{"compound": "SrCu2Al2", "space_group": "I4/mmm", "method": "DFT (r2SCAN)", "nearest neighbours (Cu–Al) [Å]": 2.51, "nearest neighbours (Sr–Cu) [Å]": 3.24}